Relaxed structures from a DFT study of Ag on Sc's site in ScAl7N8 (Cm)

They can include metastable forms and reference structures, such as a clean host or a free molecule. Learned potentials proposed many of the starting structures, and made any amorphous part.

A periodic cell (AgAl28N32Sc3, charge -2), relaxed in HSE06:
64
Lattice="-5.0116 6.3218 5.4805 5.0116 6.3218 -5.4805 -5.0257 6.3218 -5.484" pbc="T T T"
Al 0.006 11.051 -8.241
N -0.637 9.471 -7.399
Al -2.519 9.479 -7.323
Al -2.439 12.644 -7.303
N -0.529 12.643 -7.29
Al -0.081 6.321 -5.454
N 1.887 6.321 -5.469
N -3.041 9.483 -5.464
Sc 0 9.479 -5.481
N 2.051 9.486 -5.493
Sc -5.021 12.643 -5.487
N -2.953 12.643 -5.474
N -3.041 15.803 -5.464
Al -5.007 9.438 -5.446
Al -5.007 15.848 -5.446
Al 2.556 7.885 -4.552
N -0.565 7.849 -4.464
Al -2.464 7.882 -4.542
N -5.606 10.987 -4.516
Al -2.464 11.073 -4.53
N -0.581 11.138 -4.509
Al -2.464 14.214 -4.531
N -5.605 14.299 -4.515
N -5.668 8.079 -4.433
N -5.667 17.209 -4.435
Al -5.005 7.914 -2.76
Al -4.995 11.036 -2.751
Al -4.995 14.251 -2.751
N -3.084 4.728 -2.724
Al 0.033 4.752 -2.72
N 1.932 4.76 -2.704
N -3.084 7.914 -2.724
Al 0.032 7.89 -2.72
N 1.931 7.883 -2.704
N -3.096 11.031 -2.732
Al 0.013 11.105 -2.709
N -3.096 14.255 -2.732
N -0.712 12.643 -2.068
N -0.633 6.321 -1.929
N -5.648 9.494 -1.918
N -5.52 12.643 -1.88
Al -2.442 3.161 -1.828
N -0.528 3.161 -1.821
Al -2.519 6.321 -1.848
Al -7.529 9.485 -1.843
Al -2.441 9.481 -1.828
N -0.527 9.481 -1.821
Al -7.447 12.643 -1.832
Al -2.523 12.643 -1.821
Ag -9.855 12.646 -0.052
Al -4.993 6.322 0.036
N -3.035 6.322 0.014
Sc -5.011 9.485 0
N -2.959 9.479 -0.013
N -7.643 12.643 -0.011
Al -2.462 4.717 0.938
Al -2.461 7.926 0.939
Al -7.476 11.083 0.939
Al -2.455 11.079 0.929
N -5.593 7.827 0.972
N -5.577 11.115 1.016
N -3.075 4.753 2.746
N -3.075 7.89 2.746
Al -4.999 7.859 2.772

A periodic cell (AgAl28N32Sc3, charge -1, net moment 1 μB), relaxed in HSE06:
64
Lattice="-5.0116 6.3218 5.4805 5.0116 6.3218 -5.4805 -5.0257 6.3218 -5.484" pbc="T T T"
Al 0.015 11.05 -8.219
N -0.631 9.473 -7.401
Al -2.515 9.481 -7.33
Al -2.447 12.636 -7.295
N -0.533 12.636 -7.282
Al -2.527 15.803 -7.33
Al -0.056 6.32 -5.461
N 1.897 6.316 -5.474
Al -4.979 9.443 -5.482
N -3.031 9.477 -5.466
Sc 0.006 9.489 -5.481
N 2.067 9.473 -5.489
N -2.963 12.646 -5.468
N -3.037 15.81 -5.468
Al -4.999 15.852 -5.452
Al 2.51 7.872 -4.553
N -0.552 7.845 -4.476
Al -2.442 7.883 -4.54
N -5.655 8.016 -4.458
N -5.597 10.943 -4.52
Al -2.462 11.075 -4.531
N -0.578 11.146 -4.496
Al -2.462 14.218 -4.531
N -5.598 14.32 -4.518
N -5.664 17.256 -4.433
Al -4.99 11.029 -2.753
N -3.081 4.728 -2.724
Al 0.03 4.759 -2.727
N 1.928 4.76 -2.71
Al -4.985 7.887 -2.729
N -3.078 7.91 -2.73
Al 0.034 7.889 -2.721
N 1.937 7.875 -2.712
N -3.091 11.033 -2.732
Al 0.018 11.106 -2.71
Al -4.992 14.249 -2.749
N -3.093 14.249 -2.731
N -5.651 9.468 -1.952
N -0.69 12.659 -2.032
N -0.627 6.324 -1.923
N -5.524 12.636 -1.875
Al -2.437 3.158 -1.836
N -0.524 3.16 -1.83
Al -2.512 6.318 -1.846
Al -2.439 9.482 -1.83
N -0.525 9.485 -1.82
Al -7.446 12.647 -1.842
Al -2.519 12.642 -1.828
Al -4.983 6.322 0.04
N -3.023 6.317 0.018
Sc -0.004 6.315 0.004
Sc -5.016 9.483 -0.018
N -2.959 9.479 -0.012
Ag -9.902 12.644 -0.022
N -7.706 12.651 -0.014
Al -2.458 4.712 0.941
Al -2.457 7.925 0.938
Al -7.47 11.087 0.942
Al -2.475 11.075 0.932
N -5.588 7.83 0.968
N -5.577 11.122 1.001
N -3.074 4.753 2.746
N -3.071 7.894 2.742
Al -4.989 7.867 2.757

A periodic cell (AgAl28N32Sc3, charge +4), relaxed in HSE06 with forces of up to 0.28 eV/Å left:
64
Lattice="-5.0116 6.3218 5.4805 5.0116 6.3218 -5.4805 -5.0257 6.3218 -5.484" pbc="T T T"
Al 0.022 11.072 -8.209
N -0.626 9.514 -7.429
Al -2.452 9.524 -7.339
Al -2.502 15.757 -7.29
Al -2.446 12.638 -7.243
N -0.517 12.613 -7.196
Al -4.759 9.725 -5.637
N -2.511 6.392 -5.465
Sc -0.049 9.605 -5.531
Al -0.274 6.294 -5.381
N 1.735 6.263 -5.419
N 2.026 9.436 -5.445
N -2.927 9.515 -5.438
Sc -5.026 12.686 -5.409
N -2.961 12.664 -5.421
N -3.014 15.833 -5.444
Al -4.975 15.916 -5.41
Ag -4.588 6.464 -4.896
Al 1.816 7.852 -4.503
Al -2.315 7.966 -4.481
N -5.586 10.882 -4.544
Al -2.435 11.154 -4.454
Al -2.484 14.232 -4.486
N -5.609 14.39 -4.529
N -5.673 17.375 -4.453
N -0.373 7.923 -4.413
N -0.563 11.2 -4.404
Al 0.19 10.847 -2.807
Al -5.01 10.905 -2.808
Al -5.02 14.353 -2.804
N -3.079 4.719 -2.678
Al 0.053 4.843 -2.703
N 1.932 4.77 -2.672
N -3.017 7.909 -2.707
N -3.114 11.031 -2.697
N -3.122 14.248 -2.694
Al 0.007 7.897 -2.566
N 1.915 7.866 -2.65
Al -4.838 7.823 -2.429
N -5.64 9.377 -1.995
N -0.622 6.332 -1.85
N -5.395 12.616 -1.901
N -0.609 12.551 -1.939
Al -2.46 3.138 -1.787
N -0.507 3.194 -1.799
Al -2.482 6.275 -1.786
Al -2.433 9.531 -1.762
N -0.524 9.528 -1.759
Al -3.348 12.637 -1.781
Al -7.365 12.656 -1.847
N -0.933 13.144 -1.054
Sc -5.052 9.516 -0.016
N -3.002 9.493 0.025
Al -4.932 6.34 0.128
N -2.998 6.306 0.065
Al -2.439 4.676 0.935
Al -2.442 7.941 0.915
N -5.585 7.841 1.046
Al -7.453 11.05 1.009
Al -2.508 11.094 0.963
N -5.598 11.087 1.071
Al -4.793 8.234 2.603
N -2.995 4.747 2.787
N -3.012 7.899 2.776

A periodic cell (AgAl28N32Sc3, charge -4), relaxed in HSE06 with forces of up to 0.31 eV/Å left:
64
Lattice="-5.0116 6.3218 5.4805 5.0116 6.3218 -5.4805 -5.0257 6.3218 -5.484" pbc="T T T"
Al -0.008 11.002 -8.296
Al -2.51 9.483 -7.315
N -0.631 9.471 -7.342
N -0.53 12.628 -7.348
Al -2.441 12.661 -7.327
N -2.652 6.364 -5.478
Al -5.001 9.469 -5.46
N -3.028 9.489 -5.462
N 2.071 9.491 -5.519
N -2.881 12.614 -5.49
Al -0.015 12.642 -5.487
N -2.856 15.873 -5.476
Al -0.044 6.35 -5.403
Sc 0.02 9.468 -5.422
Al 2.597 7.88 -4.597
Al -2.472 14.226 -4.589
Al -2.424 7.9 -4.51
N -5.624 8.057 -4.509
N -5.598 10.998 -4.548
Al -2.459 11.076 -4.538
N -0.575 11.156 -4.529
N -5.641 17.033 -4.498
N -0.528 7.854 -4.378
N -5.753 14.229 -4.368
Al -5.014 7.907 -2.814
N 2.01 7.887 -2.789
Al -5.023 11.065 -2.791
N -3.14 11.072 -2.76
N -3.12 14.26 -2.764
N -3.112 4.72 -2.745
Al 0.034 4.754 -2.725
N 1.945 4.756 -2.723
N -3.107 7.917 -2.729
Al -0.008 11.162 -2.73
Al -5.033 14.236 -2.71
Al 0.081 7.925 -2.477
N -0.722 12.686 -2.054
N -0.711 6.241 -1.959
N -5.632 9.492 -1.981
Al -2.45 3.17 -1.859
Al -2.552 6.31 -1.857
Al -7.517 9.48 -1.873
Al -2.499 9.515 -1.854
N -0.648 9.63 -1.928
N -0.537 3.166 -1.841
N -5.528 12.634 -1.817
Al -7.457 12.655 -1.818
Al -2.532 12.652 -1.845
Sc 0.036 6.475 -0.076
Al 0.061 9.266 -0.105
N -3.091 6.317 -0.003
Sc -5.107 9.505 -0.028
N -3.04 9.461 -0.036
Ag -9.882 12.513 -0.012
N -3.094 12.628 -0.005
Al -2.435 4.742 0.911
Al -2.425 11.021 0.891
Al -7.447 11.126 0.943
N -5.582 7.822 0.962
Al -2.54 7.914 0.955
N -5.545 11.147 1.018
N -3.076 4.771 2.729
Al -5.019 7.878 2.767
N -3.122 7.9 2.781

A periodic cell (AgAl28N32Sc3, charge -3, net moment 1 μB), relaxed in HSE06:
64
Lattice="-5.0116 6.3218 5.4805 5.0116 6.3218 -5.4805 -5.0257 6.3218 -5.484" pbc="T T T"
Al -0.007 11.028 -8.271
N -0.639 9.473 -7.373
Al -2.519 9.484 -7.319
N -0.53 12.638 -7.322
Al -2.442 12.656 -7.315
N -2.641 6.338 -5.488
Al -5.006 9.464 -5.457
N -3.035 9.484 -5.465
Sc 0.009 9.472 -5.455
N 2.062 9.491 -5.51
N -2.901 12.626 -5.48
Al -4.989 15.73 -5.504
N -2.987 15.821 -5.476
Al -0.076 6.332 -5.435
Al 2.576 7.885 -4.581
Al -2.463 14.212 -4.557
Al -2.445 7.889 -4.53
N -5.646 8.073 -4.478
N -5.592 11.011 -4.546
Al -2.461 11.072 -4.537
N -0.575 11.143 -4.516
N -5.658 17.135 -4.472
N -0.546 7.849 -4.42
N -5.681 14.291 -4.444
Al -5.012 7.914 -2.793
N 1.973 7.887 -2.756
Al -5.007 11.055 -2.785
N -3.107 4.717 -2.744
Al 0.024 4.745 -2.735
N 1.933 4.76 -2.718
N -3.099 7.918 -2.731
N -3.113 11.046 -2.747
Al 0.005 11.125 -2.717
Al -5.015 14.247 -2.735
N -3.107 14.255 -2.749
Al 0.057 7.885 -2.608
N -0.719 12.659 -2.066
N -0.698 6.266 -1.976
N -5.644 9.498 -1.955
Al -2.55 6.31 -1.863
Al -7.525 9.481 -1.864
N -0.579 9.542 -1.866
N -5.528 12.641 -1.859
Al -2.449 3.165 -1.847
N -0.536 3.159 -1.837
Al -2.465 9.495 -1.844
Al -7.454 12.648 -1.83
Al -2.529 12.645 -1.834
Sc 0.028 6.435 -0.077
Al -5.011 6.318 0.014
N -3.063 6.322 0.001
Sc -5.045 9.488 -0.026
N -2.994 9.473 -0.027
Ag -9.868 12.588 -0.041
N -3.118 12.638 0
Al -2.439 4.733 0.918
Al -2.501 7.922 0.944
Al -7.475 11.092 0.931
Al -2.443 11.059 0.906
N -5.587 7.826 0.966
N -5.572 11.117 1.001
N -3.073 4.76 2.732
Al -5.008 7.865 2.769
N -3.097 7.896 2.759

A periodic cell (AgAl28N32Sc3, charge +3, net moment 1 μB), relaxed in HSE06 with forces of up to 0.31 eV/Å left:
64
Lattice="-5.0116 6.3218 5.4805 5.0116 6.3218 -5.4805 -5.0257 6.3218 -5.484" pbc="T T T"
Al 0.022 11.056 -8.215
Al -2.48 9.486 -7.378
N -0.631 9.486 -7.441
Al -2.467 12.636 -7.282
N -0.532 12.62 -7.26
Al -2.532 15.793 -7.329
Al -4.774 9.659 -5.654
N -2.959 6.417 -5.454
N 2 9.44 -5.468
N -2.901 9.534 -5.466
Sc -0.086 9.606 -5.53
N -2.993 12.665 -5.469
N -3.044 15.841 -5.473
Ag 4.179 6.482 -5.411
Sc -5.06 12.648 -5.431
Al -5.005 15.856 -5.434
N -4.061 7.038 -5.223
N -0.401 7.835 -4.491
Al 1.84 7.88 -4.516
N -5.593 10.843 -4.538
Al -2.44 11.16 -4.504
Al -2.489 14.232 -4.544
N -5.631 14.338 -4.51
Al -2.326 8.05 -4.426
N -0.578 11.205 -4.437
N -5.676 17.271 -4.419
Al -4.994 10.983 -2.772
Al -5.007 14.264 -2.76
N -3.086 4.729 -2.691
Al -0.001 4.801 -2.744
N 1.893 4.758 -2.694
N -3.009 7.924 -2.687
N 1.9 7.876 -2.678
N -3.112 11.038 -2.735
Al 0.028 11.114 -2.678
N -3.119 14.265 -2.745
Al -0.011 7.908 -2.6
Al -4.842 7.848 -2.46
N -5.647 9.401 -2.001
Al -7.454 12.65 -1.96
N -0.714 12.701 -2.027
N -0.626 6.326 -1.885
N -5.568 12.61 -1.859
Al -2.588 12.66 -1.937
Al -2.46 3.135 -1.803
N -0.53 3.177 -1.835
Al -2.484 6.285 -1.792
Al -2.436 9.541 -1.771
N -0.541 9.524 -1.788
N -3.016 6.294 0.045
Sc -5.088 9.52 -0.003
N -3.031 9.473 0.007
Al -5.049 12.597 -0.038
N -3.075 12.593 -0.007
Al -4.966 6.347 0.094
Al -2.471 4.667 0.942
Al -2.485 7.922 0.93
N -5.609 7.86 0.971
Al -7.524 11.014 1.015
Al -2.519 10.973 1.004
N -5.672 11.201 0.982
Al -4.992 7.905 2.739
N -3.067 4.745 2.764
N -3.084 7.898 2.753

A periodic cell (AgAl28N32Sc3, charge +2), relaxed in HSE06:
64
Lattice="-5.0116 6.3218 5.4805 5.0116 6.3218 -5.4805 -5.0257 6.3218 -5.484" pbc="T T T"
Al 0.042 11.084 -8.13
N -0.64 9.503 -7.425
Al -2.527 9.494 -7.335
Al -2.472 12.644 -7.29
N -0.548 12.644 -7.252
Al -2.527 15.794 -7.335
Al -0.003 6.322 -5.473
N 1.979 6.322 -5.478
N 2.047 9.448 -5.473
Al -4.966 9.471 -5.494
N -3.046 9.479 -5.473
Sc -0.036 9.471 -5.487
N -2.989 12.644 -5.472
Al -4.966 15.817 -5.494
N -3.045 15.809 -5.473
N -0.642 7.796 -4.503
Al -2.518 7.925 -4.513
Al 2.487 7.895 -4.512
N -5.608 10.919 -4.506
Al -2.484 11.084 -4.538
N -0.595 11.138 -4.494
Al -2.485 14.204 -4.538
N -5.608 14.369 -4.507
N -5.616 7.955 -4.41
N -5.616 17.334 -4.411
Al 0.063 11.03 -2.766
N -3.083 4.729 -2.707
Al -0.005 4.773 -2.728
N 1.906 4.763 -2.719
N -3.083 7.915 -2.707
Al -0.005 7.871 -2.728
N 1.906 7.881 -2.719
Al -5.002 11.026 -2.742
N -3.088 11.056 -2.723
N -3.088 14.232 -2.724
Al -5.002 14.262 -2.743
Al -4.969 7.883 -2.649
N -0.583 12.644 -2.041
N -0.631 6.322 -1.908
N -5.652 9.464 -1.944
Al -7.488 12.644 -1.913
Al -2.549 12.644 -1.86
Al -2.447 3.147 -1.817
N -0.531 3.151 -1.824
Al -2.507 6.322 -1.824
Al -2.447 9.497 -1.817
N -0.532 9.493 -1.825
N -5.574 12.644 -1.839
N -8.051 12.644 -0.057
Ag -0.122 12.645 -0.089
N -3.022 6.322 0.03
Sc -0.025 6.322 0.02
Sc -5.047 9.495 -0.006
N -2.964 9.518 0.008
Al -4.98 6.322 0.06
Al -2.468 4.703 0.928
Al -2.468 7.941 0.928
N -5.607 7.827 0.987
Al -7.529 11.041 0.968
Al -2.525 11.072 0.969
N -5.653 11.17 0.977
N -3.066 4.736 2.735
Al -4.948 7.936 2.715
N -3.066 7.908 2.735

A periodic cell (AgAl28N32Sc3, charge +2, net moment 2 μB), relaxed in HSE06:
64
Lattice="-5.0116 6.3218 5.4805 5.0116 6.3218 -5.4805 -5.0257 6.3218 -5.484" pbc="T T T"
Al 0.044 11.065 -8.156
N -0.644 9.502 -7.424
Al -2.525 9.497 -7.336
Al -2.469 12.644 -7.303
N -0.542 12.644 -7.29
Al -2.525 15.791 -7.336
N -3.013 6.322 -5.477
Al 0.008 6.322 -5.462
N 1.999 6.322 -5.467
Al -4.963 9.52 -5.498
N -3.037 9.491 -5.474
Sc -0.044 9.479 -5.483
N 2.031 9.468 -5.48
N -2.981 12.644 -5.483
Al -4.963 15.768 -5.498
N -3.037 15.797 -5.474
N -0.63 7.798 -4.506
Al -2.504 7.941 -4.505
Al 2.498 7.918 -4.534
N -5.62 10.953 -4.501
Al -2.488 11.092 -4.534
N -0.601 11.151 -4.483
Al -2.488 14.197 -4.534
N -5.62 14.335 -4.501
N -5.606 8.066 -4.449
N -5.606 17.222 -4.449
N -3.083 4.73 -2.71
Al 0.005 4.774 -2.735
N 1.92 4.761 -2.735
Al -4.967 7.901 -2.676
N -3.083 7.915 -2.71
Al 0.005 7.87 -2.735
N 1.92 7.884 -2.735
Al -5.011 11.031 -2.74
Al 0.051 11.024 -2.749
N -3.099 11.054 -2.721
N -3.099 14.235 -2.721
Al -5.011 14.257 -2.74
N -0.639 12.644 -2.035
N -0.629 6.322 -1.924
N -5.655 9.465 -1.944
Al -7.483 12.644 -1.89
Al -2.576 12.644 -1.851
Al -2.453 3.153 -1.818
N -0.533 3.166 -1.827
Al -2.506 6.322 -1.826
Al -2.453 9.492 -1.818
N -0.533 9.478 -1.827
N -5.574 12.644 -1.819
Al -4.987 6.322 0.047
N -3.037 6.322 0.024
Sc -0.02 6.322 0.008
Sc -5.056 9.488 -0.003
N -2.98 9.498 0.001
Ag -0.062 12.644 -0.011
Al -2.48 4.717 0.934
Al -2.48 7.928 0.934
Al -2.514 11.048 0.947
N -5.613 7.815 0.998
Al -7.515 11.026 0.975
N -5.641 11.168 0.975
Al -4.961 7.942 2.731
N -3.076 4.745 2.755
N -3.076 7.9 2.755

A periodic cell (AgAl28N32Sc3, charge +4), relaxed in DD-RSH-CAM with forces of up to 0.85 eV/Å left:
64
Lattice="-5.0116 6.3218 5.4805 5.0116 6.3218 -5.4805 -5.0257 6.3218 -5.484" pbc="T T T"
Al 0.021 11.075 -8.219
N -0.623 9.519 -7.433
Al -2.445 9.526 -7.342
Al -2.502 15.754 -7.287
Al -2.445 12.639 -7.241
N -0.515 12.611 -7.185
Al -4.756 9.737 -5.641
N -2.476 6.389 -5.471
Sc -0.047 9.612 -5.537
Al -0.311 6.288 -5.381
N 1.718 6.261 -5.418
N 2.023 9.437 -5.445
N -2.925 9.516 -5.44
Sc -5.028 12.695 -5.409
N -2.962 12.663 -5.419
N -3.016 15.829 -5.441
Al -4.976 15.928 -5.41
Ag -4.586 6.551 -4.838
Al 1.792 7.849 -4.506
Al -2.301 7.968 -4.484
N -5.584 10.886 -4.549
Al -2.478 14.229 -4.486
N -5.604 14.4 -4.529
N -5.66 17.4 -4.463
N -0.366 7.927 -4.412
Al -2.434 11.158 -4.449
N -0.563 11.201 -4.396
Al 0.194 10.823 -2.809
Al -5.013 10.899 -2.814
Al -5.017 14.362 -2.808
N -3.08 4.716 -2.682
Al 0.057 4.846 -2.71
N 1.936 4.771 -2.673
N -3.022 7.907 -2.712
N 1.912 7.865 -2.651
N -3.121 11.034 -2.695
N -3.121 14.244 -2.693
Al 0.009 7.89 -2.564
Al -4.842 7.825 -2.41
N -5.641 9.379 -1.989
N -0.622 6.328 -1.852
N -0.606 12.423 -1.879
N -5.394 12.615 -1.919
Al -7.36 12.651 -1.852
Al -2.461 3.136 -1.786
N -0.504 3.197 -1.797
Al -2.481 6.271 -1.793
Al -2.433 9.533 -1.762
N -0.526 9.513 -1.759
Al -3.381 12.636 -1.774
N -0.972 13.134 -1.128
Sc -5.048 9.525 -0.013
N -2.995 9.495 0.026
Al -4.931 6.339 0.136
N -2.994 6.309 0.061
Al -2.436 4.675 0.934
Al -2.431 7.946 0.915
Al -7.459 11.049 1.003
Al -2.499 11.103 0.958
N -5.578 7.841 1.052
N -5.606 11.081 1.078
Al -4.78 8.255 2.596
N -2.995 4.741 2.785
N -3.01 7.9 2.776

A periodic cell (AgAl28N32Sc3, charge +3, net moment 1 μB), relaxed in DD-RSH-CAM with forces of up to 0.31 eV/Å left:
64
Lattice="-5.0116 6.3218 5.4805 5.0116 6.3218 -5.4805 -5.0257 6.3218 -5.484" pbc="T T T"
Al 0.011 11.048 -8.253
Al -2.476 9.493 -7.388
N -0.629 9.487 -7.445
Al -2.471 12.63 -7.29
N -0.537 12.607 -7.258
Al -2.529 15.777 -7.326
Al -4.773 9.678 -5.657
N -2.927 6.377 -5.494
N 1.978 9.451 -5.471
N -2.898 9.565 -5.472
Sc -0.106 9.621 -5.529
N -2.99 12.663 -5.472
N -3.037 15.814 -5.473
Sc -5.055 12.65 -5.441
Al -5.007 15.849 -5.43
Ag 4.167 6.65 -5.287
N -3.945 7.112 -5.307
N -0.427 7.851 -4.491
Al 1.822 7.897 -4.518
N -5.593 10.85 -4.533
Al -2.443 11.171 -4.492
Al -2.489 14.218 -4.535
N -5.629 14.324 -4.507
N -5.656 17.277 -4.47
Al -2.353 8.062 -4.44
N -0.584 11.218 -4.404
Al 0.003 4.8 -2.759
Al -4.993 10.975 -2.766
Al -5.002 14.263 -2.76
N -3.096 4.721 -2.7
N 1.898 4.756 -2.716
N -3.024 7.918 -2.697
N 1.886 7.872 -2.683
N -3.11 11.038 -2.721
Al 0.048 11.063 -2.661
N -3.109 14.248 -2.733
Al -0.025 7.893 -2.61
Al -4.851 7.841 -2.437
N -5.646 9.397 -1.988
Al -7.435 12.64 -1.976
N -0.708 12.667 -2.019
N -0.634 6.314 -1.891
N -5.559 12.607 -1.864
Al -2.616 12.649 -1.883
Al -2.466 3.135 -1.803
N -0.53 3.174 -1.834
Al -2.49 6.275 -1.803
Al -2.437 9.527 -1.77
N -0.545 9.498 -1.785
N -3.017 6.294 0.04
Sc -5.089 9.511 0.014
N -3.031 9.473 0.005
Al -5.072 12.604 -0.03
N -3.107 12.613 0.002
Al -4.963 6.342 0.106
Al -2.469 4.665 0.939
Al -2.478 7.924 0.928
N -5.609 7.843 1.001
Al -7.537 11.001 1.004
Al -2.484 10.986 0.977
N -5.684 11.195 0.977
N -3.062 4.731 2.764
Al -4.975 7.915 2.751
N -3.08 7.893 2.755

A periodic cell (AgAl28N32Sc3, charge +1, net moment 3 μB), relaxed in DD-RSH-CAM:
64
Lattice="-5.0116 6.3218 5.4805 5.0116 6.3218 -5.4805 -5.0257 6.3218 -5.484" pbc="T T T"
Al 0.041 11.064 -8.179
N -0.63 9.497 -7.423
Al -2.511 9.492 -7.335
Al -2.451 12.643 -7.304
N -0.53 12.643 -7.287
Al 0.006 6.321 -5.459
N 1.949 6.321 -5.468
Al -4.961 9.499 -5.487
N -3.024 9.487 -5.471
Sc -0.018 9.487 -5.485
N 2.05 9.474 -5.481
N -2.966 12.643 -5.48
Al -4.961 15.787 -5.488
N -3.024 15.8 -5.471
N -0.591 7.816 -4.501
Al -2.465 7.919 -4.517
Al 2.501 7.9 -4.542
N -5.636 8.065 -4.453
N -5.601 10.957 -4.507
Al -2.468 11.088 -4.532
N -0.584 11.154 -4.481
Al -2.468 14.199 -4.532
N -5.601 14.33 -4.507
N -5.636 17.222 -4.453
N -3.078 4.726 -2.721
Al 0.023 4.772 -2.737
N 1.93 4.759 -2.725
Al -4.97 7.901 -2.698
N -3.077 7.916 -2.721
Al 0.023 7.871 -2.737
N 1.93 7.884 -2.725
Al -4.994 11.03 -2.745
N -3.088 11.048 -2.725
Al 0.052 11.04 -2.736
N -3.087 14.238 -2.724
Al -4.994 14.256 -2.745
N -0.666 12.643 -2.032
N -0.625 6.322 -1.925
Al -7.524 9.473 -1.855
N -5.642 9.468 -1.943
Al -7.445 12.644 -1.876
Al -2.439 3.156 -1.822
N -0.521 3.169 -1.825
Al -2.505 6.322 -1.841
Al -2.439 9.487 -1.822
N -0.522 9.475 -1.826
N -5.54 12.643 -1.839
Al -2.571 12.643 -1.831
Al -4.975 6.322 0.047
N -3.021 6.322 0.019
Sc -0.006 6.322 0.003
Sc -5.029 9.478 -0.005
N -2.962 9.491 -0.001
Ag -9.999 12.643 -0.017
N -7.853 12.643 -0.006
Al -2.458 4.717 0.936
Al -2.458 7.927 0.936
Al -2.51 11.064 0.938
N -5.596 7.811 1
Al -7.477 11.046 0.964
N -5.603 11.148 0.979
Al -4.959 7.925 2.744
N -3.067 4.749 2.753
N -3.067 7.895 2.753

A periodic cell (AgAl28N32Sc3, net moment 2 μB), relaxed in DD-RSH-CAM with forces of up to 0.13 eV/Å left:
64
Lattice="-5.0116 6.3218 5.4805 5.0116 6.3218 -5.4805 -5.0257 6.3218 -5.484" pbc="T T T"
Al 0.04 11.066 -8.18
N -0.637 9.492 -7.422
Al -2.522 9.484 -7.331
Al -2.445 12.644 -7.299
N -0.53 12.644 -7.285
N -2.842 6.324 -5.462
Al 0.004 6.324 -5.455
N 1.945 6.322 -5.473
Al -4.977 9.47 -5.468
N -3.035 9.479 -5.468
Sc -0.002 9.468 -5.493
N 2.068 9.466 -5.477
Sc -5.028 12.643 -5.475
N -2.962 12.643 -5.476
Al -4.973 15.811 -5.485
N -3.037 15.808 -5.468
N -0.593 7.815 -4.491
Al -2.473 7.911 -4.51
Al 2.543 7.891 -4.535
N -5.603 10.96 -4.507
Al -2.461 11.077 -4.536
N -0.577 11.129 -4.522
Al -2.462 14.207 -4.536
N -5.603 14.333 -4.51
N -5.612 8.042 -4.421
N -5.625 17.241 -4.435
N -3.074 4.726 -2.708
Al 0.023 4.761 -2.729
N 1.931 4.761 -2.722
Al -4.973 7.907 -2.702
N -3.072 7.918 -2.706
Al 0.026 7.878 -2.733
N 1.934 7.882 -2.72
Al -4.997 11.032 -2.743
N -3.095 11.04 -2.731
Al 0.026 11.084 -2.746
N -3.092 14.243 -2.73
Al -4.995 14.257 -2.746
N -0.677 12.628 -2.084
N -0.62 6.32 -1.921
N -5.646 9.479 -1.93
Al -7.471 12.643 -1.855
Al -2.508 12.638 -1.853
Al -2.433 3.148 -1.819
N -0.521 3.154 -1.827
Al -2.502 6.323 -1.833
Al -7.528 9.481 -1.85
Al -2.435 9.492 -1.82
N -0.522 9.481 -1.831
N -5.553 12.646 -1.838
Al -4.984 6.321 0.04
N -3.022 6.323 0.023
Sc -5.017 9.492 -0.006
N -2.948 9.5 0.003
Al -2.459 4.715 0.94
Al -2.46 7.93 0.939
Al -2.488 11.078 0.939
N -5.592 7.829 0.965
Al -7.485 11.055 0.969
N -5.605 11.152 0.991
N -3.071 4.749 2.748
Al -4.988 7.867 2.739
N -3.074 7.891 2.748
Ag -5.005 6.353 5.408

A periodic cell (AgAl28N32Sc3, charge -1, net moment 1 μB), relaxed in DD-RSH-CAM with forces of up to 0.15 eV/Å left:
64
Lattice="-5.0116 6.3218 5.4805 5.0116 6.3218 -5.4805 -5.0257 6.3218 -5.484" pbc="T T T"
Al 0.031 11.078 -8.197
N -0.638 9.497 -7.428
Al -2.525 9.486 -7.327
Al -2.442 12.653 -7.295
N -0.529 12.655 -7.282
Al -0.063 6.323 -5.457
N 1.897 6.332 -5.47
N -3.039 9.476 -5.466
Sc -0.004 9.481 -5.491
N 2.051 9.489 -5.49
N -2.961 12.646 -5.47
Sc -5.028 12.652 -5.479
Al -4.977 15.83 -5.484
N -3.033 15.811 -5.465
Al -5.003 9.445 -5.443
N -0.569 7.842 -4.474
Al -2.46 7.874 -4.539
Al 2.541 7.896 -4.544
N -5.6 10.978 -4.512
Al -2.463 11.072 -4.532
N -0.579 11.14 -4.513
Al -2.458 14.213 -4.528
N -5.598 14.342 -4.514
N -5.669 8.047 -4.428
N -5.658 17.248 -4.444
Al -4.985 14.262 -2.751
N -3.077 4.738 -2.725
Al 0.035 4.757 -2.717
N 1.936 4.768 -2.71
Al -4.999 7.923 -2.743
N -3.08 7.918 -2.721
Al 0.033 7.888 -2.728
N 1.929 7.886 -2.705
Al -4.989 11.042 -2.748
N -3.091 11.039 -2.731
Al 0.02 11.104 -2.725
N -3.088 14.257 -2.73
N -0.694 12.631 -2.044
N -0.626 6.324 -1.924
N -5.641 9.499 -1.919
N -5.525 12.656 -1.876
Al -2.435 3.163 -1.825
N -0.523 3.159 -1.816
Al -2.51 6.331 -1.842
Al -7.523 9.488 -1.85
Al -2.438 9.489 -1.83
N -0.525 9.486 -1.827
Al -7.444 12.639 -1.832
Al -2.515 12.645 -1.826
Al -4.984 6.325 0.043
N -3.023 6.331 0.021
Sc -5.005 9.479 -0.001
N -2.944 9.495 -0.002
Ag -9.918 12.643 -0.012
N -7.701 12.628 -0.007
Al -2.456 4.72 0.94
Al -2.456 7.935 0.947
Al -7.449 11.08 0.944
Al -2.507 11.098 0.929
N -5.589 7.823 0.982
N -5.563 11.121 1.012
N -3.072 4.752 2.744
Al -4.996 7.858 2.769
N -3.073 7.891 2.752
